Crystal  Space group  Theory  Largest longitudinal e [C/m²]  Largest longitudinal d [pC/N]  Largest shear d [pC/N]  Size of hydrostatic d [pC/N]  Largest longitudinal g [mV m/N]  Largest thickness coupling k2 [%]
BaTi2O5  C2  DFT-r2SCAN  1.65  9.9  10.4  3.9  37.7  4.6